{"compound": "isolated Cu adatom on a pseudomorphic Re monolayer on Ru(0001)", "method": "transition-state theory on PBEsol with r2SCAN+rVV10's prefactor", "remark": "not checked against measurements; the added element's arrangement is assumed", "surface-diffusion hop rate per path, lowest-barrier direction, 25 °C [s⁻¹]": 8.7e+09, "surface-diffusion hop rate per path, lowest-barrier direction, 100 °C [s⁻¹]": 2.6e+10, "surface-diffusion hop rate per path, lowest-barrier direction, 250 °C [s⁻¹]": 9e+10}